DFT results

With optB88-vdW//r2SCAN+rVV10, we obtain for the reaction Hf(OiPr)4 → HfC12H28O4(H)* (in which the surface's Si-H bond parts, with what it took from the surface in brackets; Hf(OiPr)4 = tetraisopropoxohafnium) on H-terminated Si(100)-(2×1), one H per surface dimer atom (supercell area of 2.36 nm²) (remark: r2SCAN+rVV10 missed its lab check on barriers) an activation barrier (from the adsorbed state) of 0.91 eV and a transition-state energy (relative to the separated reactants) of -0.12 eV.
With HSE06-D3(BJ)//r2SCAN+rVV10, we obtain for the reaction Cl* + MoF6 → F* + MoF5Cl on β-Si₃N₄(0001) slab with surface densities of 6.0 nm⁻² for Cl and 6.0 nm⁻² for NH (supercell area of 1.50 nm²) (remark: r2SCAN+rVV10 missed its lab check on barriers) an activation barrier (from the adsorbed state) of 1.88 eV and a transition-state energy (relative to the separated reactants) of 1.60 eV.